r2SCAN run on 4H-SiC, Al interstitial defect (Al_{i}), 4H polytype, charge +1 finished: shortest Al–C interatomic distance = 1.84 Å, radial force constant of the shortest Al–C pair = 16.9 eV/Å², interatomic distance r_Al–C (2nd nearest C) = 1.87 Å, radial Al–C force constant k_r (2nd closest neighbouring C atom) = 14.2 eV/Å², aluminum–carbon separation for the 3rd to 4th closest neighbouring carbon atoms = 1.97 Å, k_stretch(Al–C) for the 3rd–4th nearest C = 7.1 eV/Å²
PBEsol run on α-cristobalite SiO2(101) with 4.9 single silanols per nm², band of the O-H stretch of OH bonded to Si (one mode per cell) at the reacting site before the step O-MoOCl3* + NH3 → O-MoOCl2(NH2)* + HCl (earlier: MoOCl4 binds at O-H and loses Cl as HCl), 1.6 nm² cell (remark: not checked against measurements) finished: integrated IR absorption intensity per cell, polarised along the surface normal = 8.9 km/mol
r2SCAN-D4//ωB97X-D3(BJ) run on gas-phase dissociative electron attachment e⁻ + Ti(NHMe)(NMe2)3 → Ti(NHMe)(NMe2)2⁻ + NMe2 (remark: not checked against measurements; a ground state's spin is unsure) finished: thermodynamic threshold (T = 0 K) = 3.36 eV
HSE06 run on rutile TiO2, substitutional Re on the Ti site (Re_{Ti}), charge 0, spin 3/2, about D2h symmetry, nucleus: Ti with 6 O at 1.93 to 1.99 Å, 3.58 Å from the atom with the most spin, mean of 4 alike (remark: hardly checked against measurements for such a metal; much of the isotropic part may be the PAW potential's error; the orbital term is left out, and may be large) finished: smallest-magnitude principal value of the ⁴⁷Ti hyperfine tensor = 0.11 MHz, principal value of A(⁴⁷Ti) with the second-largest magnitude = -0.16 MHz, largest-magnitude principal value of the ⁴⁷Ti hyperfine tensor = -0.64 MHz, core-polarization (CP) term of the ⁴⁷Ti contact hyperfine interaction = 0.50 MHz
r2SCAN run on interstitial Mo atom in a-SiOₓ (x = 1.75), charge +1, mean over cells' lowest sites (remark: this method missed its lab check; the glass is a bond-switching model) finished: nearest-neighbour distance from Mo = 2.21 Å
HSE06 run on MgO, pair made of substitutional Ti on the Mg site and substitutional N on the O site (Ti_{Mg}–N_{O}), charge +2, spin 1/2, about C2v symmetry, nucleus: Mg with 5 O at 2.06 to 2.10 Å and 1 N at 2.25 Å, 2.25 Å from the atom with the most spin (remark: the isotropic part lacks core polarization) finished: ²⁵Mg isotropic hyperfine coupling constant = 1.82 MHz, axial component b of the ²⁵Mg hyperfine tensor (A_∥ = A_iso + 2b) = -0.18 MHz
r2SCAN run on S-substituted SnO2 (P42/mnm, 1.04% of the O sublattice, dopant concentration 5.7×10²⁰ cm⁻³), periodic array of neutral dopants, at the undoped r2SCAN lattice, site symmetry m, no spin-orbit coupling (remark: not checked against measurements; another form is close in energy, and other methods may prefer it) finished: shift of the lowest VBM sublevel (doped − undoped) = -0.049 eV, SW of the lowest VBM sublevel = 85 %, energy shift upon doping of the second-lowest component of the split valence band maximum = 0.358 eV, spectral weight in the next-to-lowest level arising from valence band edge splitting = 11 %
r2SCAN on HSE06 geometries run on c-BN, pair made of a vacant N site and substitutional Mg on the B site (Va_{N}–Mg_{B}), charge +1, spin 1/2, about C3v symmetry, nucleus: B with 3 N at 1.48 to 1.49 Å, with the most spin, mean of 3 alike (remark: in a test radical the isotropic part was over 25% off the all-electron value) finished: isotropic hyperfine parameter a for ¹¹B = 18.5 MHz, b(¹¹B) (A∥ = a + 2b) = 10.7 MHz
ωB97M-V/SMD//B3LYP-D4 with no outer waters run on aqueous [Ge(C2H4NO2)2(OH)3]⁻, octahedral, singlet, ligand bound by 2 amine N and 1 carboxyl O; ligand, in any protonation state: glycinate finished: Ge–O(carboxy) WBI = 0.43, minimum WBI(Ge–N_amine) = 0.43, greatest Ge–amino N bond order (Wiberg) to the ligand = 0.45, WBI_min(Ge–OH) = 0.62, highest WBI among the Ge–OH bonds = 0.65
RPBE//rev-vdW-DF2 run on HCOOH* → COOH* + H* on Ru(0001) at a DMPD precoverage of 1.3 nm⁻², 1.59 nm² cell, dmpd: 2,4-dimethylpentadienyl (remark: the saddle has no imaginary mode on a rigid slab; any barrier to entering the layer is left out) finished: transition-state level on the energy profile, with the gas-phase reactant as zero = 0.44 eV
PBEsol on rescaled r2SCAN geometries run on TiB2 (space group P6/mmm), bound N–vacancy pair, with the vacancy on the B site,, N next to 3 B (remark: not checked against measurements) finished: E_b of interstitial N to the vacancy (no ZPE, E_b > 0 for attraction) = 5.16 eV, trapping energy of interstitial nitrogen at the vacancy (positive if trapping is favourable, including r2SCAN zero-point energy) = 5.21 eV
RPBE on rescaled rev-vdW-DF2 geometries run on O out-diffusion at the Si/Ti-terminated TiSi(210) surface, axes b < c < a, 1.0 O atoms/nm², from its most stable site up to 2.15 Å deep to that on the surface (remark: not checked against measurements; a host atom moved far off its site) finished: overall energy barrier without zero-point correction = 0.47 eV
r2SCAN run on lanthanum interstitial in amorphous Si4O5N2, Fermi level at mid-gap (remark: not checked against measurements; a learned potential made the glass) finished: thermodynamically stable charge state = 1 e
PBEsol on r2SCAN geometries run on zinc interstitial in amorphous W39Si23N38, relaxed from the largest voids, mean over sites (remark: the same calculation in r2SCAN missed its lab check; a learned potential made the glass; the glass settled further at some sites; single hops understate the barrier to diffusion) finished: minimum single-hop barrier = 1.40 eV
r2SCAN run on IrAl3 (space group P6_3/mmc), free-standing [2-1-10] nanowire (d = 0.6 nm), 8 atoms per repeat, as Al6Ir2 finished: mean relative bond-length change Δd/d_0 on relaxing the ideal bulk-truncated structure = -1.4 %, greatest width of the nanowire between atomic centres = 4.8 Å
HISS run on •Si≡Si3 defect near the HfSiO4/Si(001) interface, 0.6 Å into the Si from interface 1, the upper (001) face of Si against HfSiO4, total charge 0, reaction: Si-H + HCl → Si-Cl + H2 (remark: one path at one site in one model; not checked against measurements) finished: energy barrier from the initial state to the transition state = 0.52 eV, back-reaction barrier, E_b,rev = 1.26 eV, reaction energy, ΔE = -0.75 eV